r2SCAN+rVV10 run on Pb2I3Br in P63mc, No. 186 finished: nearest neighbours (Pb–Br) = 3.05 Å, nearest neighbours (Pb–I) = 3.23 Å